{"compound": "gaseous SnMeBr2", "system": "name: dibromo(methyl)tin", "method": "ωB97X-D3(BJ)", "Hirshfeld charge q(Sn) [e]": 0.41, "total Hirshfeld charge of the methyl group [e]": -0.04, "Hirshfeld charge per Br atom [e]": -0.18, "Hirshfeld Nα − Nβ for the Sn atom": 0.59, "spin population on the CH₃ ligand from Hirshfeld analysis": 0.18, "Hirshfeld ρs per Br atom": 0.12}
{"compound": "breaking of the silicon-silicon bond in SiH2F-SiH3 (a molecular model of silicon) by the HF2⁻ ion in water", "system": "with 3 extra explicit water molecules and 1 M etchant, via an associative route other than the lowest route identified", "method": "ωB97M-V/C-PCM//B3LYP-D4", "remark": "this method missed its lab check; rough, as a constrained structure stands in for a saddle", "Gibbs free energy barrier at 25 °C (largest rise from the reactants or any preceding minimum) [kJ/mol]": 73.3}
{"compound": "gas-phase dissociative ionization e⁻ + Si(O)MeCl → SiMeCl + O⁺ + 2 e⁻", "method": "PBE0-D3(BJ)//ωB97X-D3(BJ)", "remark": "not checked against measurements", "thermodynamic energy threshold E_thr at 0 K [eV]": 19.85}
{"compound": "the gas-phase reaction InMe2(dmp) + HF → InMe2F + NMe2Pr", "system": "dmp: 3-dimethylaminopropyl", "method": "PBE0-D3(BJ)", "remark": "not checked against measurements", "ΔrH(298 K) [kJ/mol]": -47.3, "ΔS of reaction at T = 298 K and p = 1 bar [J/(mol K)]": 64}
{"compound": "adsorbed H2S on a bare β-Si3N4 (0001) surface", "system": "molecularly adsorbed at 0.67 per nm²", "method": "r2SCAN+rVV10", "remark": "the surface is metastable, as it has a lower form; at best metastable, as a reacted form is lower in r2SCAN+rVV10", "net QTAIM charge of the adsorbate [e]": 0.05, "adsorbate-induced shift of the vacuum level [eV]": -0.68}
{"compound": "corundum (aluminum oxide)", "system": "substitutional Sn impurity at the Al site, charge 0, spin 1/2, about C3 symmetry, nucleus: O with 4 Al at 1.82 to 2.00 Å, 4.21 Å from the atom with the most spin, mean of 3 alike", "method": "hybrid DFT (HSE06)", "remark": "this charge is never the stable one; the sign means little, as η is near 1", "¹⁷O CQ [MHz]": -2.16, "η_EFG": 0.99}
{"compound": "hydroxyl-terminated hexagonal La2O3(0001) with a surface OH density of 10.0 nm⁻²", "system": "reaction O-Hf(NMe2)3* + H2O → O-Hf(NMe2)2(OH)* + HNMe2 (co-reactant's ligand exchange; following O-H* + Hf(NMe2)4 → O-Hf(NMe2)3* + HNMe2; the grafted Hf is bonded to one O and two OH of the surface), cell cross-section 1.20 nm² parallel to the surface", "method": "rev-vdW-DF2//r2SCAN+rVV10", "remark": "r2SCAN+rVV10 missed its lab check on barriers; a higher saddle may lie on the way; the saddle covers only a later part of the step", "barrier height with respect to the start of the path [eV]": 0.66, "ETS relative to separated reactants [eV]": -0.67, "reverse barrier from the adsorbed products [eV]": -0.01, "Ea,overall incl. desorption (largest energy increase from any state to a later one) [eV]": 0.67}
{"compound": "defect of charge +2 consisting of holes self-trapped as a peroxide in a loosely packed amorphous InGaZnO4 network of density 5.24 g/cm³", "system": "mean across valence-band-edge sites, εF at the CBM, defect-free film as reference", "method": "hybrid DFT (HSE06)", "remark": "a learned potential made the glass; not checked against measurements, and a related check on crystals missed", "formation energy in charge state +2 [eV]": 3.72}
{"compound": "gaseous Ge(SiMe3)Cl3", "system": "name: trichloro(trimethylsilyl)germane", "method": "ωB97M-V//ωB97X-D3(BJ)", "contribution of chlorine 3p atomic orbitals to the molecular orbital that loses an electron on vertical ionization [%]": 45, "contribution of silicon 3p atomic orbitals to the molecular orbital that loses an electron on vertical ionization [%]": 19, "contribution of germanium 4p atomic orbitals to the molecular orbital that loses an electron on vertical ionization [%]": 11, "contribution of carbon 2p atomic orbitals to the molecular orbital that loses an electron on vertical ionization [%]": 9, "contribution of germanium 4s atomic orbitals to the molecular orbital that loses an electron on vertical ionization [%]": 6, "contribution of hydrogen 1s atomic orbitals to the molecular orbital that loses an electron on vertical ionization [%]": 5}
{"compound": "SiO2 on the polar faces of 4H-SiC", "system": "O atom (bonded to 1 C at 1.21 Å; bonded to the added C; 3.4 Å into the amorphous SiO2 from the interface at the C face (000-1) of 4H-SiC) at interstitial C (charge 0; 2.2 Å into the amorphous SiO2 from the interface at the C face (000-1) of 4H-SiC) in a stack", "method": "HSE06 ΔSCF", "remark": "atoms' shifts narrowly missed their lab check; one small model of the interface; atoms move off their sites", "O 1s binding energy shift with respect to the same atom without the defect [eV]": -0.45}
{"compound": "Be-doped tetragonal (P42/nmc) Hf0.5Zr0.5O2 with Be on 3.12% of cation sites and compensating vacancies on 1.56% of O sites", "system": "εxx = εyy = +2% referred to the polar phase's (111) plane, this phase's own lowest-energy orientation, one SQS realization, Zr16Hf15BeO63", "method": "DFT (LDA)", "remark": "not checked against measurements; the tetragonal cell is distorted, and is tetragonal only on average", "minimum pseudocubic lattice parameter [Å]": 5.032, "intermediate axis length of the pseudocubic unit cell [Å]": 5.082, "max(apc, bpc, cpc) [Å]": 5.133}
{"compound": "hydrogen interstitial (H_i) in amorphous Ga-Zn oxide with Ga:Zn = 1:5", "method": "HISS", "remark": "a learned potential made the glass; not checked against measurements", "std. dev. over samples of the (+1/-1) CTL (lowest-energy site per charge state, hydride sites only at charge -1) [eV]": 0.19}
{"compound": "polar dissociation of an isolated HfCl3(NCO) molecule to HfCl2(NCO)⁺ and Cl⁻ by electron impact", "method": "PBE0-D3(BJ)//ωB97X-D3(BJ)", "remark": "not checked against measurements", "thermodynamic energy threshold E_thr at 0 K [eV]": 9.24}
{"compound": "tetragonal PbTiO3", "space_group": "P4mm", "system": "C on O's site, on the 2c site with 2 Ti neighbours at a mean 1.97 Å", "method": "DD-RSH-CAM", "(+4/-2) defect level above the top of the valence band [eV]": 2.16, "(+4/-2) defect level below the bottom of the conduction band [eV]": 1.72}
{"compound": "gaseous ZrCpCl", "system": "name: chloro(cyclopentadienyl)zirconium", "method": "r2SCAN-D4//ωB97X-D3(BJ)", "remark": "the singlet is spin-contaminated, so the true gap is probably about twice this", "triplet-to-singlet electronic energy change [eV]": 0.15}
{"compound": "Mo at the (11-23)[1-100] symmetric tilt grain boundary in hcp Ru", "system": "substituting for Ru 2.0 Å from the boundary plane, one solute atom per 0.83 nm²", "method": "DFT (r2SCAN)", "remark": "this method missed its lab check", "segregation energy relative to a substitutional site in bulk Ru (negative = favorable segregation) [eV]": -0.08}
{"compound": "the reaction 3 IrCl(CO)3(g) + 13/2 SiH3N(CH3)2(g) → Ir3Si5(s) + 13/2 CH3NCH2(g) + 3/2 SiCl2(g) + 9 CO(g) + 13 H2(g)", "method": "ωB97M(2) with measured sublimation enthalpies and rev-vdW-DF2's formation energy of the solid", "remark": "the same calculation in ωB97M-V missed its lab check", "reaction enthalpy ΔH at T = 298 K [eV]": 8.81}
{"compound": "*SiH2OH → *SiHOH + *H on Mo3Si(110) (Si-terminated)", "method": "optB88-vdW//rev-vdW-DF2", "remark": "the same calculation in rev-vdW-DF2 missed its lab check; the top lies below the separated reactants or products", "activation barrier relative to the adsorbed reactant [eV]": 0.09}
{"compound": "boron nitride (BN)", "space_group": "F-43m, #216", "system": "interstitial O, charge state +1, 1 unpaired electron", "method": "DFT (r2SCAN)", "on-site IFC of O (softest axis) [eV/Å²]": 11.3, "middle eigenvalue of the on-site force-constant matrix of O [eV/Å²]": 34.2, "on-site spring constant k_max of oxygen in the direction of greatest stiffness [eV/Å²]": 77.8}
{"compound": "reaction Ni(acac)2(g) + 2 SiH3N(CH3)2(g) → NiSi2(s) + 2 CH3C(O)CHCCH2(g) + 2 CH3NCH2(g) + 3 H2(g) + 2 H2O(g)", "system": "acac: acetylacetonate", "method": "r2SCAN+rVV10//rev-vdW-DF2", "remark": "this method missed its lab check, putting depositions too far uphill", "reaction energy (electronic) [eV]": 5.66, "Gibbs free energy change at 200 °C for gaseous reactants and products each at 1 bar [eV]": 0.83, "Gibbs free energy change at 300 °C for gaseous reactants and products each at 1 bar [eV]": -0.06, "Gibbs free energy change at 400 °C for gaseous reactants and products each at 1 bar [eV]": -0.95}
{"compound": "amorphous phase of In-Ga-Zn-O with 3:1:2 cation stoichiometry", "system": "O atom (bonded to 3 In and 1 Zn; 3.86 Å from the defect) at interstitial H (charge -1; as a hydroxyl; nearest metals Zn at 2.2 Å, In at 2.4 Å, In at 2.6 Å, In at 2.7 Å and Ga at 3.0 Å)", "method": "DFT (r2SCAN)", "remark": "not checked against measurements; a learned potential made the glass; metals trap two of the electrons, and in HSE06 such forms are almost never as stable as charge +1; without the cell's charged background, about 0.2 eV higher per unit of positive charge; with the core hole its sign may differ", "initial-state O 1s core-level shift (CLS) from the mean O binding energy in the defect-free film [eV]": 0.04, "O 1s binding energy shift in the initial-state approximation, relative to the same atom without the defect [eV]": -0.08}
{"compound": "HZO (HfZrO4)", "space_group": "Cmmm, #65", "system": "substitutional Na impurity at the Hf site", "method": "hybrid DFT (HSE06)", "nearest-neighbour distance dNN of Na (neighbour: O), charge +1 [Å]": 2.15, "Na off-site displacement, q = +1 [Å]": 0.12, "nearest-neighbour distance dNN of Na (neighbour: O), charge 0 [Å]": 2.10, "Na off-site displacement, q = 0 [Å]": 0.35, "nearest-neighbour distance dNN of Na (neighbour: O), charge -3 [Å]": 2.21, "Na off-site displacement, q = -3 [Å]": 0.00}
{"compound": "p(2×2) asymmetric-dimer reconstruction of clean Si(100)", "system": "O atom (in C5MoO5; bonded to C; O-C 1.15 Å; one of 3 alike) of reacted Mo(CO)6 (split into C5MoO5 (on Si) and CO (on Si)), coverage 0.85 × 10¹⁴ cm⁻²", "method": "r2SCAN+rVV10", "remark": "other products may be lower", "height above the topmost non-hydrogen atom of the adsorbate-free surface [Å]": 1.9}
{"compound": "the gas-phase dissociative ionization e⁻ + RhH(CO)4 → Rh(CO)4 + H⁺ + 2 e⁻", "method": "PBE0-D3(BJ)//ωB97X-D3(BJ)", "remark": "not checked against measurements", "thermodynamic energy threshold E_thr at 0 K [eV]": 16.36}
{"compound": "Sn(OMe)4 adsorbed on α-cristobalite SiO2(101) with 4.9 single silanols per nm²", "system": "molecularly adsorbed at 0.61 per nm²", "method": "r2SCAN+rVV10", "net QTAIM charge of the adsorbate [e]": 0.00, "adsorbate-induced shift of the vacuum level [eV]": -0.22}
{"compound": "electron-induced dipolar dissociation of gaseous SiH(OH) into SiH⁺ and OH⁻", "method": "ωB97M-V//ωB97X-D3(BJ)", "remark": "not checked against measurements", "thermodynamic energy threshold E_thr at 0 K [eV]": 11.20}
{"compound": "amorphous gallium zinc oxide with an atomic Ga:Zn ratio of 5:1", "system": "Ga atom (neighbours O at 1.83, 1.83, 1.89 and 1.92 Å; nearest metal Zn at 2.85 Å; 4.58 Å from the defect) at an O vacancy holding one H (charge 0; as H on metal; the missing O was bonded to 3 Ga; nearest metals Ga at 1.3 Å, Ga at 1.7 Å, Ga at 2.8 Å, Ga at 3.3 Å and Ga at 3.5 Å)", "method": "DFT (r2SCAN)", "remark": "not checked against measurements; a learned potential made the glass; this method's Ga and In couplings were 30 to 70% too small in two measured radicals; the isotropic part lacks core polarization; this form is never the stable one in HSE06", "⁶⁹Ga isotropic HFC constant [MHz]": 81.6, "⁶⁹Ga principal HFCC (smallest in magnitude) [MHz]": 77.4, "⁶⁹Ga hyperfine tensor eigenvalue of second-largest magnitude [MHz]": 78.0, "largest-magnitude principal component of the gallium-69 hyperfine interaction [MHz]": 89.4}
{"compound": "rutile TiO2 with 1 Ti replaced by Al and 1 interstitial hydrogen in a supercell of 8 formula units", "system": "most stable arrangement found, (001)-oriented film, +2% in-plane biaxial strain, P1 symmetry, axes of the ideal rutile cell, a ≤ b", "method": "PBEsol on r2SCAN+rVV10 geometries", "remark": "this method missed its lab check", "ε∞,aa": 6.13, "high-frequency relative permittivity ε∞ in the b direction": 6.23, "high-frequency dielectric constant along c": 7.43}
{"compound": "L12 zirconium trialuminide", "method": "r2SCAN + Boltzmann transport", "remark": "this method missed its lab check", "phonon-limited electrical resistivity at 295 K [uOhm cm]": 9.81, "phonon-limited electrical resistivity at 373 K [uOhm cm]": 12.9, "phonon-limited electrical resistivity at 673 K [uOhm cm]": 24.6}
{"compound": "CH3CCH2_ad → CH2CCH2_ad + H_ad on δ-Ni2Si (100) (Ni-terminated, axes b < a < c)", "method": "optB88-vdW//rev-vdW-DF2", "remark": "the same calculation in rev-vdW-DF2 missed its lab check", "activation barrier relative to the adsorbed reactant [eV]": 0.94}
{"compound": "gaseous CrS", "system": "name: chromium monosulfide", "method": "ωB97M-V//ωB97X-D3(BJ)", "remark": "not checked against measurements; spin-contaminated", "vertical ionization potential [eV]": 7.66, "IP_ad [eV]": 7.65, "VEA [eV]": 1.66, "adiabatic EA [eV]": 1.66, "vertical electron detachment energy of the anion [eV]": 1.67}
{"compound": "Ge-doped GaN (P63mc, 2.78% of N sites substituted, 1.2×10²¹ cm⁻³)", "system": "neutral dopants in a periodic supercell, undoped r2SCAN lattice parameters, without SOC", "method": "LAK on r2SCAN geometries", "remark": "not checked against measurements; the valence band edge is ill-defined", "calculated mean energy of the third-lowest minority-spin impurity band in the gap (above the valence band edge) [eV]": 1.43, "calculated bottom of the third-lowest minority-spin impurity band in the gap (above the valence band edge) [eV]": 1.31, "calculated top of the third-lowest minority-spin impurity band in the gap (above the valence band edge) [eV]": 1.61, "filling of the third-lowest minority-spin impurity band in the gap [%]": 13, "share on Ge of the third-lowest minority-spin impurity band in the gap [%]": 31, "share on Ge's neighbors of the third-lowest minority-spin impurity band in the gap [%]": 26}